Calculated properties

Formula & Space group & Method & Remark & E$_f$ [eV atom⁻¹] \\
\hline
Tl$_3$Al & #123 & DFT (PBE) & - & 0.14 \\
InGaSe2 & R3m & PBE+D3 & - & -0.58 \\
Ge2HfN4 & Pm & DFT (PBE) & doubtful: it includes the strain energy of another functional's geometry & -0.38 \\
GaScO$_3$ & #160 & RPBE & - & -2.37 \\
MnPt$_2$Co$_9$ & #164 & DFT (r2SCAN) & doubtful: it includes the strain energy of another functional's geometry & -0.04 \\
FePSe$_3$ & #148 & vdW-DF-cx & doubtful: it includes the strain energy of another functional's geometry & -0.07 \\
K$_2$TaNbO$_6$ & #160 & DFT (r2SCAN) & doubtful: it includes the strain energy of another functional's geometry & -2.82 \\
Cu$_5$Sn$_3$ & #187 & DFT (r2SCAN) & doubtful: it includes the strain energy of another functional's geometry & 0.19 \\
NaGaF$_4$ & #166 & DFT (LDA) & - & -2.78 \\
AgLiO & #194 & MACE-MPA-0 (machine-learned potential) & - & -0.85 \\
ReNa$_2$Se$_4$ & #189 & DFT (PBE) & - & -0.41 \\
LuBiO$_3$ & #140 & PW91 & doubtful: it includes the strain energy of another functional's geometry & -1.63 \\